Computed values

When the ligand transfer F* + TiBr4 → Br* + TiFBr3, which hands Br to a top Si atom (originally bonded to 3 O and 1 F) on F-covered α-cristobalite SiO2(101), 4.9 F per nm² (A = 1.63 nm² per surface cell) is calculated with transition-state theory on r2SCAN+rVV10 (remark: this method missed its lab check on barriers), the log10 r (r in s⁻¹ per free site) from the gas phase at 1 Torr, 150 °C is -12.0, the log10 r (r in s⁻¹ per free site) from the gas phase at 1 Torr, 250 °C is -9.7, the log10 r (r in s⁻¹ per free site) from the gas phase at 1 Torr, 350 °C is -8.1, the log10 of the rate constant (s⁻¹) from the adsorbed state at 150 °C is -3.7, the log10 of the rate constant (s⁻¹) from the adsorbed state at 250 °C is -0.8 and the log10 of the rate constant (s⁻¹) from the adsorbed state at 350 °C is 1.2.